Simulation summary

We ran DD-r²SCAN on interstitial W in alpha-Al2O3 (space group R-3c) (net spin 0 μB at charge 0 and 1 μB at charge -1) (remark: a lower electronic state was found; one charge is never the lowest (negative U); one vibration describes it poorly; from an extrapolated curve; such barriers missed their lab check, and real ones can be far lower) and found that its classical electron-capture energy barrier from the crossing of the configuration-coordinate curves, initial charge 0 is 0.45 eV, its ΔEb for e⁻ capture (Marcus), initial charge state 0 is 0.19 eV and its Marcus hole-capture barrier, q = -1 is 2.28 eV.
When the complex formed by lithium replacing gallium and oxygen replacing nitrogen (Li_Ga–O_N) in wurtzite gallium nitride (space group No. 186) (net spin 1 μB at charge 0 and 0 μB at charge -1) is calculated with DD-r²SCAN (remark: such barriers missed their lab check, and real ones can be far lower), the classical electron-capture energy barrier from the crossing of the configuration-coordinate curves, initial charge 0 is 0.98 eV.
We ran HSE on aluminum replacing hafnium (Al_Hf) in HZO (space group No. 7) (net spin 1 μB at charge 0 and 0 μB at charge -1) (remark: the same atoms are lower as another defect; the host also self-traps holes; from an extrapolated curve; such barriers missed their lab check, and real ones can be far lower) and found that its classical hole capture barrier at charge -1 from the configuration coordinate diagram is 0.01 eV and its Marcus hole-capture barrier, q = -1 is 0.02 eV.
When the complex formed by sulfur replacing oxygen and tin replacing silicon (S_O–Sn_Si) in α-quartz silica (space group No. 154) (net spin 1 μB at charge +3 and 0 μB at charge +2, in a metastable form at charge +2) is calculated with DD-r²SCAN (remark: it has rearranged away from the named sites; one charge is never the lowest (negative U); an unsure charge correction; such barriers missed their lab check, and real ones can be far lower), the classical hole capture barrier at charge +2 from the configuration coordinate diagram is 0.47 eV and the Marcus hole-capture barrier, q = +2 is 0.43 eV.
We ran HSE on the complex formed by substitutional germanium and substitutional platinum (Ge_Si–Pt_Si) in diamond cubic silicon (net spin 0 μB at charge +2 and 1 μB at charge +1) (remark: the pair isn't bound at some charges; from an extrapolated curve; such barriers missed their lab check, and real ones can be far lower) and found that its classical electron-capture energy barrier from the crossing of the configuration-coordinate curves, initial charge +2 is 1.61 eV.
When C on B's site in BN (space group F-43m) (net spin 1 μB at charge 0 and 0 μB at charge -1) is calculated with HSE (remark: one charge is never the lowest (negative U); such barriers missed their lab check, and real ones can be far lower), the classical electron-capture energy barrier from the crossing of the configuration-coordinate curves, initial charge 0 is 0.09 eV.
We ran DD-r²SCAN on the complex formed by aluminum replacing hafnium and an oxygen monovacancy (Al_Hf–V_O) in monoclinic hafnia (space group No. 14) (on the O site with 4 Hf neighbours at a mean 2.20 Å, net spin 0 μB at charge -1 and 1 μB at charge -2) (remark: the pair isn't bound at some charges; from an extrapolated curve; such barriers missed their lab check, and real ones can be far lower) and found that its classical electron-capture energy barrier from the crossing of the configuration-coordinate curves, initial charge -1 is 0.03 eV and its ΔEb for e⁻ capture (Marcus), initial charge state -1 is 0.04 eV.
When tin replacing zinc (Sn_Zn) in zinc-blende ZnSe (net spin 0 μB at charge +2 and 1 μB at charge +1) is calculated with HSE (remark: from an extrapolated curve; such barriers missed their lab check, and real ones can be far lower), the classical electron-capture energy barrier from the crossing of the configuration-coordinate curves, initial charge +2 is 0.26 eV.